formula & symmetry & case & method & remark & result \\
\hline
bare TiSi$_2$ (001) substrate (C54 phase) & - & F atom (bonded to C, and to Ti of the surface; one of 2 alike) of intact adsorbed CF2, 0.64 nm⁻² coverage & PBEsol ΔSCF on r²SCAN+rVV10 geometries & not checked against measurements; the thin slab distorts; the surface is metastable, as it has a lower form; at best metastable, as a reacted form is lower & F 1s binding energy shift relative to F bonded to C in gas-phase CF$_2$ (work function of the adsorbate-free surface added) -5.56 eV \\
Ru(0001) surface with a monolayer of hydrogen adsorbed at fcc hollow sites & - & F atom (in C4HF6; bonded to C; F-C 1.31 Å; one of 2 alike) of reacted hexafluorobutadiene (turned into C4HF6 (with H from the slab, on Ru)), 0.99 nm⁻² coverage & RPBE ΔSCF on r²SCAN+rVV10 geometries & not checked against measurements; other products may be lower & E$_B$(F 1s) plus adsorbate-free surface work function, minus E$_B$ of F bonded to C in gaseous C$_4$F$_6$ (F–C 1.31 Å) -2.17 eV \\
clean Si(100)-p(2×2) with buckled dimers & - & F atom (bonded to Ta; F-Ta 1.88 Å; one of 3 alike) of intact adsorbed TaF5, 0.85 nm⁻² coverage & HSE06 ΔSCF on r²SCAN+rVV10 geometries & not checked against measurements; partly dissociated, with a bond stretched by over 18%; less sure, as electrons probably drifted into a level that the hole pulls down & core-level F 1s binding-energy shift relative to F bonded to Ta in gaseous TaF$_5$, a mean over 5 such atoms -2.60 eV \\
hexagonal La2O3 & P-3m1 & F on O's site next to Zr on La's site, charge 0, on the O site with 6 La at 2.73 Å, atom: F with 5 La at 2.62 to 2.91 Å, 6 O at 2.95 to 3.20 Å and 1 Zr at 3.34 Å, part of the defect & r²SCAN ΔSCF & such values missed their lab check, which had only other elements & F 1s core-level binding energy shift relative to substitutional F on the O site in charge state +1 -0.43 eV; F 1s initial-state CLS vs. F_O (q = +1) -0.36 eV; final-state relaxation contribution to the F 1s BE shift (reference: F on the O sublattice at charge +1) -0.07 eV \\
fluorinated bixbyite In2O3(111), with 3.4 bridging F per nm² & - & F atom (in F5Mo; bonded to Mo; one of 3 alike) of reacted MoF6 (split into F5MoO (with O from the slab, on In) and F (on In)), coverage 0.56 per nm² & HSE06 ΔSCF on r²SCAN+rVV10 geometries & not checked against measurements; other products may be lower; less sure, as electrons probably drifted into a level that the hole pulls down & F 1s binding energy shift relative to F bonded to Mo in gas-phase MoF$_6$ -1.92 eV \\
bare β-Ga2O3(010) & - & F atom (in F5W; bonded to W, and to Ga of the surface; F-W 2.06 Å, F-surface Ga 1.90 Å) of reacted WF6 (split into F5W (on Ga and O) and F (on Ga)), coverage 0.73 per nm² & PBEsol ΔSCF on r²SCAN+rVV10 geometries & not checked against measurements; the surface is metastable, as it has a lower form; other products may be lower & F 1s binding energy shift relative to F bonded to W in gas-phase WF$_6$ -2.05 eV \\
bare AlN(10$\bar{1}$0) surface & - & F atom (bonded to B, and to Al of the surface; one of 2 alike) of intact adsorbed BF3, 1.08 nm⁻² coverage & HSE06 ΔSCF on r²SCAN+rVV10 geometries & not checked against measurements; at best metastable, as a reacted form is lower; a bond of the surface opens & F 1s binding energy shift relative to F bonded to B in gas-phase BF$_3$ -2.92 eV \\
(10$\bar{1}$0)-oriented β-Si$_3$N$_4$ with surface concentrations of 4.5 × 10¹⁴ NH$_2$/cm² and 4.5 × 10¹⁴ NH/cm² & - & F atom (bonded to W; one of 6 alike) of intact adsorbed WF6, 0.76 nm⁻² coverage & r²SCAN ΔSCF on r²SCAN+rVV10 geometries & not checked against measurements; a bond of the surface opens; less sure, as electrons probably drifted into a level that the hole pulls down & F 1s binding energy shift relative to F bonded to W in gas-phase WF$_6$ -4.53 eV; final-state contribution to the F 1s core-level shift relative to F bonded to W in gas-phase WF$_6$ -1.20 eV \\
Ir(111)-(2×2) with 0.25 ML of O in fcc sites & - & F atom (bonded to Si, and to Ir of the surface) of intact adsorbed SiMe3F, 0.98 nm⁻² coverage & r²SCAN ΔSCF on r²SCAN+rVV10 geometries & not checked against measurements & core-level F 1s binding-energy shift (relative to F bonded to Si in gaseous SiMe3F, after adding the adsorbate-free surface's work function) -0.68 eV; initial-state part of the F 1s shift (relative to F bonded to Si in gaseous SiMe3F, after adding the adsorbate-free surface's work function) 1.87 eV; final-state (screening) part of the F 1s shift (relative to F bonded to Si in gaseous SiMe3F, after adding the adsorbate-free surface's work function) -2.55 eV \\
amorphous InGaZnO$_4$ surface at a coverage of 6.9 OH per nm² & - & F atom (in F4W; bonded to W; accepting an H bond from O; one of 3 alike) of the adsorbed product of the step O-H* + O-WF5* → (O)2WF4* + HF (earlier: WF6 binds at O-H and loses F as HF), 0.86 nm⁻² coverage & PBEsol ΔSCF on r²SCAN+rVV10 geometries & not checked against measurements; one small patch, and a learned potential made the glass; the surface is metastable, as it has a lower form; the product may have lower forms & F 1s binding energy shift relative to F bonded to W in gas-phase WF$_6$ -3.48 eV \\
gaseous 2,2,2-trifluoroethanol (CF3CH2OH) & - & F atom (bonded to C; one of 3 alike), one molecule in free space & all-electron r²SCAN ΔSCF on r²SCAN+rVV10 geometries & - & F 1s binding energy shift relative to F bonded to H in gas-phase HF -0.11 eV \\
4H-SiC & P63mc & F on C's site next to a vacancy of Si, 4H polytype, charge -3, on the Si site with 4 C at 1.88 to 1.89 Å and the C site with 4 Si at 1.88 to 1.90 Å, atom: F with 1 Si at 1.62 Å, part of the defect & PBEsol ΔSCF on r²SCAN geometries & such values missed their lab check, which had only other elements & F 1s core-level binding energy shift relative to substitutional F on the C site in charge state +1 -3.19 eV \\
clean c-TaN(100) with a distorted structure & - & F atom (bonded to Si, and to Ta of the surface; one of 3 alike) of intact adsorbed SiF4, 0.65 nm⁻² coverage & RPBE ΔSCF on r²SCAN+rVV10 geometries & not checked against measurements; the thin slab distorts; the surface is metastable, as it has a lower form; partly dissociated, with a bond stretched by over 18%; the slab is probably too thin, so it may be 0.4 eV off & F 1s binding energy shift relative to F bonded to Si in gas-phase SiF$_4$ (work function of the adsorbate-free surface added) -5.44 eV \\
fluorinated monoclinic HfO2(001), with 7.6 bridging F per nm² & - & F atom (in F5Mo; bonded to Mo; F-Mo 1.81 Å; one of 3 alike) of reacted MoF6 (split into F5Mo (on Hf and O) and F (on Hf)), coverage 0.95 per nm² & HSE06 ΔSCF on r²SCAN+rVV10 geometries & not checked against measurements; one of several forms of this termination; the surface is metastable, as it has a lower form; other products may be lower; less sure, as electrons probably drifted into a level that the hole pulls down & F 1s binding energy shift relative to F bonded to Mo in gas-phase MoF$_6$ -1.44 eV \\
(10$\bar{1}$0)-oriented GaN whose outermost Ga atoms each carry one NH$_2$ and whose outermost N atoms each carry one H & - & F atom (no bond to the surface; accepting 3 H bonds from N) of reacted HF (split into F (with no bond to the surface) and H (on N)), 1.01 nm⁻² coverage & PBEsol ΔSCF on r²SCAN+rVV10 geometries & not checked against measurements; other products may be lower & F 1s binding energy shift relative to F bonded to H in gas-phase HF -7.41 eV \\
cubic calcium difluoride & - & lanthanum–oxygen defect pair (LaCa–OF), charge 0, atom: F with 3 Ca at 2.38 to 2.39 Å and 1 La at 2.45 Å, 2.5 Å from the defect & PBEsol ΔSCF on r²SCAN geometries & such values missed their lab check, which had only other elements & ΔE$_B$(F 1s) relative to the perfect crystal 0.25 eV \\